DFT results

Crystal, Case, Theory, Remark, Result
adsorbed CH₂F₂ on a bare α-Al₂O₃ (0001) surface, "non-dissociative adsorption, θ = 0.73 nm⁻²", ωB97M-V//r2SCAN+rVV10, not checked against measurements, "energy of adsorption, negative when adsorption is favorable -0.93 eV"
HF on am-SiO₂ with a surface Si-CH₃ concentration of 4.1×10¹⁴ cm⁻², "non-dissociative adsorption, θ = 0.69 nm⁻²", ωB97M-V//r2SCAN+rVV10, "not checked against measurements; one small patch, and a learned potential made the glass", "energy of adsorption, negative when adsorption is favorable -0.42 eV"
adsorbed CH₃C(CH₃)NH on N/Ti-terminated TiN(100), -, optB88-vdW//rev-vdW-DF2, the same calculation in rev-vdW-DF2 missed its lab check, "Ead (negative = bound) -1.13 eV; ΔE_form with CH₄, NH₃ and H₂ gases as the energy reference 1.95 eV"
tBuCOOH adsorbed on β-Si3N4(0001) with 6.0 F and 6.0 NH per nm², "coverage 0.67 per nm², intact", RPBE-D3//r2SCAN+rVV10, not checked against measurements, "energy of adsorption, negative when adsorption is favorable -0.69 eV"
"Zr(NEtMe)4 adsorbed on 4H-SiC(0001), with one OH on each top Si atom", "coverage 0.56 per nm², intact", rev-vdW-DF2//r2SCAN+rVV10, not checked against measurements; an idealized termination, "energy of adsorption, negative when adsorption is favorable -0.67 eV"
"RuCp2 adsorbed on Si(100)-(2×1), with one H on each dimer atom", "non-dissociative adsorption, θ = 0.85 nm⁻²", RPBE-D3//r2SCAN+rVV10, not checked against measurements, "energy of adsorption, negative when adsorption is favorable -0.50 eV"
Cr(CO)6 adsorbed on bare Ir(111), "coverage 0.98 per nm², intact", r2SCAN+rVV10, "this method missed its lab check; at best metastable, as a reacted form is lower in r2SCAN+rVV10", "energy of adsorption, negative when adsorption is favorable -0.55 eV"
NF₃ on AlN(0001) with 75% of top Al sites capped by NH₂ and 25% by NH₃, "non-dissociative adsorption, θ = 1.00 nm⁻²", rev-vdW-DF2//r2SCAN+rVV10, not checked against measurements; the slab has an unscreened polarization field, "energy of adsorption, negative when adsorption is favorable -0.14 eV"
adsorbed CH₃OH on Mo(110) with preadsorbed Br at 5.3 atoms/nm², 1.12 nm² surface supercell, r2SCAN+rVV10//rev-vdW-DF2, "the same calculation in rev-vdW-DF2 missed its lab check on clean surfaces; the layer rearranges into a higher form than its reference, and a lower one may exist", Ead (negative = bound) -0.80 eV; shift in adsorption energy vs. the clean surface (positive if weaker) 0.17 eV
CO adsorbed on CO-covered Ru(0001) (initial coverage 9.8 per nm²), 1.02 nm² surface supercell, optB88-vdW//rev-vdW-DF2, the same calculation in rev-vdW-DF2 missed its lab check on clean surfaces, Ead (negative = bound) -1.66 eV; shift in adsorption energy vs. the clean surface (positive if weaker) 0.32 eV
CH3NCH2 adsorbed on Si-terminated MnP-type RhSi(011) (axes b < a < c), -, rev-vdW-DF2, this method missed its lab check, "Ead (negative = bound) -1.48 eV; ΔE_form with CH₄, NH₃ and H₂ gases as the energy reference 1.63 eV"
HCl adsorbed on Si-terminated CoSi2(111) precovered with 8.1 Cl per nm², 1.12 nm² cell, rev-vdW-DF2, this method missed its lab check on clean surfaces; the surface itself rearranges, Ead (negative = bound) -0.14 eV; shift in adsorption energy vs. the clean surface (positive if weaker) 0.08 eV
PH₃ precursor or reactant on an unpassivated monoclinic ZrO₂(1̄11) surface, "non-dissociative adsorption, θ = 0.75 nm⁻²", RPBE-D3//r2SCAN+rVV10, not checked against measurements, "energy of adsorption, negative when adsorption is favorable -0.59 eV"
CH₄ on clean Cu(111), "non-dissociative adsorption, θ = 1.14 nm⁻²", r2SCAN+rVV10, this method missed its lab check, "energy of adsorption, negative when adsorption is favorable -0.16 eV"
"SiMe3(NMe2) adsorbed on fluorinated anatase TiO2(101), with 5.2 terminal F and 5.2 bridging F per nm²", "non-dissociative adsorption, θ = 0.86 nm⁻²", HSE06-D3//r2SCAN+rVV10, "not checked against measurements; its spin isn't that in which it was relaxed; the program warned about an electronic state; the gap nearly closes, so it's sensitive to the cell and method", "energy of adsorption, negative when adsorption is favorable -0.62 eV"
NH₃ adsorbed on germanium (100)-(2×1) terminated with one Cl per dimer atom, "non-dissociative adsorption, θ = 0.78 nm⁻²", HSE06-D3//r2SCAN+rVV10, not checked against measurements, "energy of adsorption, negative when adsorption is favorable -0.42 eV"
"atomic H adsorbed on fluorinated bixbyite Y2O3(111), with 9.3 F per nm²", coverage of 0.52 nm⁻², RPBE-D3//r2SCAN+rVV10, "not checked against measurements; a self-trapped state could be lower; the gap nearly closes, so it's sensitive to the cell and method; one of several forms of this termination", "energy of adsorption, negative when adsorption is favorable -0.76 eV; energy of adsorption from half an isolated H₂ molecule 1.53 eV"
atomic O adsorbed on bare bixbyite In2O3(111), coverage 0.56 per nm², RPBE-D3//r2SCAN+rVV10, not checked against measurements; a bond of the surface opens, "energy of adsorption, negative when adsorption is favorable -2.05 eV; energy of adsorption from half an isolated O₂ molecule 0.84 eV"
PH3 adsorbed on amorphous HfO2 with 6.7 F per nm², "coverage 0.84 per nm², intact", HSE06-D3//r2SCAN+rVV10, "not checked against measurements; one small patch, and a learned potential made the glass; the surface is metastable, as it has a lower form; a bond of the surface opens", "energy of adsorption, negative when adsorption is favorable -0.94 eV"
"HfCl4 adsorbed on GaN(10-10), with one F on each top Ga and one H on each top N", "coverage 1.01 per nm², intact", ωB97M-V//r2SCAN+rVV10, "not checked against measurements; at best metastable, as a reacted form is lower in r2SCAN+rVV10", "energy of adsorption, negative when adsorption is favorable -1.78 eV"
C₂H₄ on the bare surface of amorphous InGaZnO₄, "non-dissociative adsorption, θ = 0.86 nm⁻²", HSE06-D3//r2SCAN+rVV10, "not checked against measurements; one small patch, and a learned potential made the glass; a bond of the surface opens", "energy of adsorption, negative when adsorption is favorable -1.48 eV"
HCHO on W(110), -, RPBE//rev-vdW-DF2, the same calculation in rev-vdW-DF2 missed its lab check, "Ead (negative = bound) -1.67 eV; ΔE_form with CH₄, H₂O and H₂ gases as the energy reference 0.70 eV"
SiHF₃ on Rh(111), -, r2SCAN+rVV10//rev-vdW-DF2, "the same calculation in rev-vdW-DF2 missed its lab check; some starts fell apart, so it may be short-lived; the slab's lower magnetic state isn't used", "Ead (negative = bound) -0.34 eV; ΔE_form with HF, SiH₄ and H₂ gases as the energy reference -4.50 eV"
"MeSH adsorbed on Co(0001), with a full layer of H in fcc hollows", "non-dissociative adsorption, θ = 1.19 nm⁻²", rev-vdW-DF2, not checked against measurements, "energy of adsorption, negative when adsorption is favorable -0.29 eV"
GaEt3 adsorbed on a free sheet of graphene, "coverage 0.77 per nm², intact", RPBE-D3//r2SCAN+rVV10, not checked against measurements, "energy of adsorption, negative when adsorption is favorable -0.70 eV"
adsorbed IrI₃ on Al/Ir-terminated IrAl(110), -, RPBE//rev-vdW-DF2, "the same calculation in rev-vdW-DF2 missed its lab check; some starts fell apart, so it may be short-lived", "Ead (negative = bound) -3.95 eV; ΔEf (vs. Ir(s), HI(g), H₂(g)) -2.42 eV"
NH₂ on an initially clean (111) surface of Cu₂O, "non-dissociative adsorption, θ = 0.81 nm⁻²", RPBE-D3//r2SCAN+rVV10, "not checked against measurements; distant slab atoms move, so it may depend on the cell's size; the surface is metastable, as it has a lower form", "energy of adsorption, negative when adsorption is favorable -2.70 eV"
AlH3(N(CH3)3) adsorbed on Al/Ni-terminated NiAl(110) precovered with 3.2 CH2CHCH2 per nm², 0.94 nm² surface supercell, optB88-vdW//rev-vdW-DF2, the same calculation in rev-vdW-DF2 missed its lab check on clean surfaces, Ead (negative = bound) -1.44 eV; shift in adsorption energy vs. the clean surface (positive if weaker) 0.39 eV
SiF₂(ads) on the mixed Ni–Si termination of NiSi(010) (unit cell edges b < a < c), -, rev-vdW-DF2, "this method missed its lab check; some starts fell apart, so it may be short-lived", "Ead (negative = bound) -2.17 eV; ΔE_form with HF, SiH₄ and H₂ gases as the energy reference -3.26 eV"
"adsorbed atomic Cl on Si-terminated, (112)-oriented tetragonal MoSi₂ predosed with N to a coverage of 9.7 × 10¹⁴ atoms/cm²", 1.24 nm² surface supercell, r2SCAN+rVV10//rev-vdW-DF2, the same calculation in rev-vdW-DF2 missed its lab check on clean surfaces; the surface itself rearranges; the layer has a lower arrangement that the search missed; may include a further rebuilding of the surface, Ead (negative = bound) -4.24 eV; shift in adsorption energy vs. the clean surface (positive if weaker) -0.37 eV